Computed values

We ran r2SCAN+rVV10 on a freestanding HfO2 membrane with (011) faces and 8 cation layers, derived from the polar oIII polymorph (Pca2_1) (polar axis [001], HF-covered surfaces (3 HF/37 Å² each)) (remark: not checked against measurements) and found that its average cation–OH bond length for 3-fold coordinated OH on the positive polar surface is 2.26 Å, its mean q_Bader of OH bound to 3 cations (P+ surface) is -0.67 e, its average M–H2O bond length for H2O attached to 1 metal center at the P+ surface is 2.18 Å and its mean net charge from Bader analysis of H2O with 1 cation neighbour on the polarisation's positive face is 0.06 e. We ran PBE0-D3(BJ)//ωB97X-D3(BJ) on gaseous Mo(SiH3)F5 (name: pentafluoro(silyl)molybdenum) (remark: not checked against measurements) and found that its vertical IP is 10.54 eV, its adiabatic IP (cation undergoes rearrangement) is 6.81 eV, its EA_v is 2.79 eV, its adiabatic EA is 3.54 eV and its anion vertical electron detachment energy (VEDE) is 4.24 eV. We ran HSE06 on an N dangling bond (backed by three Ga) with S in place of the N near the interface of Al2SiO5 on GaN(0001) (d = 1.2 Å into GaN, interface 2: N-polar GaN(000-1)/Al2SiO5) (remark: one site in one model; this method missed its lab check) and found that its thermodynamic charge transition level ε(+1/0) referenced to the GaN valence band maximum is 1.00 eV. We ran r2SCAN+rVV10 on the Ti monomer at an A step (square microfacet) on Ni(111) (remark: this method missed its lab check on barriers) and found that its upper-terrace surface diffusion activation energy, hop mechanism is 0.068 eV, its energy barrier for hops parallel to the step, at its lower edge is 0.252 eV, its step-descent barrier by hopping, from the upper step edge is 0.758 eV, its additional step-edge barrier for hopping down, taken as descent saddle energy minus terrace saddle energy is 0.961 eV, its downhill exchange barrier at the step, from the upper edge is 0.262 eV and its ES barrier for descent by exchange, E_saddle(step) − E_saddle(terrace) is 0.466 eV. We ran DD-PBE0 on HSE06 geometries on a defect pair of a C substitutional on N and a H interstitial (C_N–H_i) in β-silicon nitride (charge -1, spin 1/2, on the N site with 3 Si at a mean 1.74 Å, about Cs symmetry, nucleus: H with 1 C at 1.11 Å, part of the defect, 4.66 Å from the atom with the most spin) (remark: this charge is never the stable one) and found that its isotropic hyperfine constant a of the ¹H nucleus is 14.9 MHz, its axial component b of the ¹H hyperfine tensor (with A∥ = a + 2b) is 0.85 MHz and its spin-up minus spin-down electron count in the atom's Voronoi cell is 0.009 electrons. We ran scalar-relativistic CCSD(T) on an isolated pair of neutral S and In atoms (lowest electronic state found, relative to the separate atoms) (remark: not checked against measurements) and found that its interaction energy at a separation of 0.25 Å is 8335.7 eV, its interaction energy at a separation of 0.3 Å is 5563.8 eV, its interaction energy at a separation of 0.35 Å is 3840.0 eV, its interaction energy at a separation of 0.4 Å is 2689.8 eV, its interaction energy at a separation of 0.5 Å is 1436.8 eV and its interaction energy at a separation of 0.6 Å is 843.9 eV. When Ni/Si-terminated NiSi(111): SiCl3OC(CH3)(CHC(CH3)(O))* -> SiCl2OC(CH3)(CHC(CH3)(O))* + Cl* is calculated with r2SCAN+rVV10//rev-vdW-DF2 (remark: not checked against measurements; a lower, chelated state may have been missed; the surface itself rearranges), the reaction energy for separately adsorbed reactants and products is -1.87 eV. When a Zn atom (bonded to 4 O; 3.48 Å from the defect) at interstitial H (charge -1; as H on metal; nearest metals Ga at 1.6 Å, Zn at 2.4 Å, Ga at 3.0 Å, Ga at 3.2 Å and Zn at 3.3 Å) in amorphous Ga-Zn oxide (Ga:Zn = 1:1) is calculated with r2SCAN (remark: not checked against measurements; a learned potential made the glass; usually not the lowest form at this charge; without the cell's charged background, about 0.2 eV higher per unit of positive charge; with the core hole its sign may differ), the initial-state Zn 1s core-level binding energy shift relative to the Zn average in the defect-free film is -0.30 eV and the change in the atom's initial-state Zn 1s binding energy on introducing the defect is 0.04 eV. We ran PBEsol on w-ZnO:Be with Be at 8.33% of cation sites ((0001) film, equibiaxial strain -2%, one SQS realization, cell contents Zn44Be4O48) (remark: not checked against measurements) and found that its piezoelectrically stiffened longitudinal sound velocity along the c axis is 6.91 km s⁻¹. We ran HISS on interstitial O in amorphous In-Ga-O with an In/Ga atomic ratio of 3/1 (peroxide site, distances for charge 0: r(In–O_a) = 2.20, 2.24 Å, r(Ga–O_b) = 1.89 Å, r(In–O_b) = 2.14 Å, EC − EF = 0, ref. ½O2) (remark: a learned potential made the glass; not checked against measurements, and a related check on crystals missed; one site in one model) and found that its defect formation energy E^f[X^q] for q = 0 is 0.53 eV and its defect formation energy E^f[X^q] for q = -2 is -1.47 eV. When InGaZnO4 (R3m) with Ge on 25% of the In sites (3.1×10²¹ cm⁻³) (crystal with Ga and Zn in separate layers, periodic array of neutral dopants, at the undoped r2SCAN lattice, no spin-orbit coupling) is calculated with r2SCAN (remark: not checked against measurements), the Fermi level relative to the conduction band minimum of the undoped host at the same electron concentration with a jellium background is 1.997 eV. When N on O's site next to interstitial H in beta-Ga2O3 (C2/m) (charge 0, at a 3-fold site of O, Cs symmetry, local vibrational mode: the 2nd highest of 3, a bend or wag of H across its bond to N) is calculated with r2SCAN, the harmonic frequency shift on replacing the defect's hydrogen with deuterium is -319.1 cm-1, the harmonic frequency ratio r = ω(H)/ω(D) for deuterium substitution of the defect's hydrogen is 1.353 and the Δω_harm (¹⁴N → ¹⁵N at the defect N) is -1.9 cm-1. We ran r2SCAN on interstitial Al (Al_i) in aluminum nitride (q = -1) (remark: such values missed their lab check) and found that its initial-state N 1s core-level shift ΔEB with respect to the perfect crystal for the atom at 1.8 Å from the defect centre is -0.68 eV, its initial-state N 1s core-level binding-energy shift relative to the perfect crystal (single atom 2.5 Å from the defect center, lower value of the 2 inequivalent sites at that distance) is -0.73 eV, its N 1s BE shift vs. defect-free bulk in the initial-state approximation (single atom 2.5 Å from the defect centre, higher-valued of 2 environments at this distance) is -0.66 eV, its mean initial-state N 1s binding energy shift of 2 atoms at 2.9 Å from the defect centre, relative to the pristine crystal is -0.56 eV, its mean initial-state N 1s binding energy shift of 2 atoms at 3.2 Å from the defect centre, relative to the pristine crystal is -0.09 eV and its initial-state N 1s core-level shift ΔEB with respect to the perfect crystal for the atom at 3.4 Å from the defect centre is -0.95 eV. We ran r2SCAN + Boltzmann transport with a constant relaxation time on LuIrSi (Pnma) (r2SCAN structure, axes b < a < c) (remark: this method missed its lab check on Hall coefficients for a constant mean free path; the mean Hall coefficient's sign depends on the scattering that is assumed) and found that its low-field Hall coefficient R0 for H ∥ a at T = 295 K is 5.20 ×10⁻¹⁰ m³/C, its ordinary Hall coefficient R0 at 295 K in a weak field parallel to b (negative for electron-like carriers) is 2.42 ×10⁻¹⁰ m³/C, its 295 K low-field ordinary Hall coefficient (B along c, electrons negative, holes positive) is -4.01 ×10⁻¹⁰ m³/C and its direction-averaged ordinary low-field Hall coefficient RH at 295 K (negative for electrons) is 1.21 ×10⁻¹⁰ m³/C. We ran HSE06 ΔSCF on r2SCAN+rVV10 geometries on an O atom (in C3H8ClOSi; bonded to H and Si; accepting an H bond from O, donating an H bond to O) of the adsorbed product of the step O-Si(nPr)Cl2* + H2O → O-Si(nPr)Cl(OH)* + HCl (earlier: Si(nPr)Cl3 binds at O-H and loses Cl as HCl) on α-cristobalite SiO2(101) with 4.9 single silanols per nm² (coverage 0.61 per nm²) (remark: not checked against measurements; the product may have lower forms) and found that its EB(O 1s) − EB(O 1s of O bonded to 2 H in gas-phase H2O) is -1.65 eV. When gaseous F3NO⁻ (doublet, anion of: trifluoramine oxide) is calculated with ωB97X-D3(BJ), the distance between the nitrogen and oxygen atoms is 1.126 Å, the center-to-ligand d_min(N–F) is 1.746 Å, the longest centre–ligand distance r_max(N–F) is 1.759 Å, the minimum F-N-F angle is 108 deg, the maximum bond angle θ(F-N-F) is 109 deg and the θ(F–N–O) is 110 deg. We ran rev-vdW-DF2 on substitutional W at one Se site next to a vacant Se site in the same Se plane of freestanding single-layer 2H-WSe2 (remark: such values missed their lab check) and found that its E(+/2+) - E_VBM is -0.64 eV, its E_CBM - E(+/2+) is 2.24 eV, its ε(+2/+1) − E_vac is -5.95 eV, its E(0/+) - E_VBM is 0.12 eV, its E_CBM - E(0/+) is 1.47 eV and its ε(+1/0) − E_vac is -5.19 eV. When an O vacancy in amorphous In-Ga oxide (In:Ga = 2:1) (180-atom sample no. 6) is calculated with r2SCAN + transition-state theory (remark: a learned potential made the glass; not checked against measurements; corrected for the glass's own relaxation), the activation energy of the defect diffusion coefficient, charge +2, 100–400 °C is 1.73 eV and the log10 of the diffusion pre-exponential factor D0 in cm²/s, charge state +2, 100 to 400 °C is -0.9. We ran r2SCAN+rVV10 on the reaction MoCl5 → MoCl4* + Cl* at a full inhibitor layer of butanoic acid (bound by nPrCOOH → C4H7O* + O* + ½ H2; 3.9 per nm²), less one molecule per cell, on bare (110) face of molybdenum (1.54 nm² supercell) (remark: other bonds change too) and found that its qB(reacting Cl, TS) from Bader charge analysis is -0.61 e. We ran ωB97M-V//ωB97X-D3(BJ) on gaseous WI (name: tungsten monoiodide) and found that its energy change on structural relaxation of the cation after vertical ionization is -0.07 eV. When a C atom (bonded to H, C and 2 Co) of intact adsorbed dicobalt hexacarbonyl tert-butylacetylene on clean RuAl(110) (coverage 1.00 × 10¹⁴ cm⁻²) is calculated with r2SCAN+rVV10 (remark: at best metastable, as a reacted form is lower), the length of the C–H bond is 1.08 Å, the r(C-C) is 1.33 Å, the minimum bond distance r_min(C–Co) is 1.94 Å, the largest bonded C–Co distance is 1.95 Å and the height relative to the topmost heavy atom of the surface before adsorption is 3.7 Å. We ran r2SCAN-D4//ωB97X-D3(BJ) on the gas-phase addition RuO4 + SiH4 → RuH(O)3(SiH3O) (remark: not checked against measurements; a species has a lower, rearranged form) and found that its enthalpy of reaction at 298 K is 23.1 kJ mol⁻¹. When a surface O atom (bonded to H and 2 Zr; level with the surface's top heavy atom; one of 4 alike) of (001)-oriented monoclinic ZrO2 after surface hydroxylation (7.5 × 10¹⁴ OH/cm² in bridging sites) is calculated with HSE06 ΔSCF on r2SCAN+rVV10 geometries (remark: its lab check passed, but had no case like this), the oxygen 1s ionisation energy referred to the vacuum level and calibrated against one measured line is 536.25 eV and the O 1s relative binding energy (substrate line set to zero) is 1.21 eV. When the dissociation of Mo(H2O)(NH)* into Mo(NH)* and H2O* on Mo/N-terminated β-Mo2N(001) is calculated with rev-vdW-DF2 (remark: this method missed its lab check), the activation energy from the adsorbed reactant is 0.57 eV.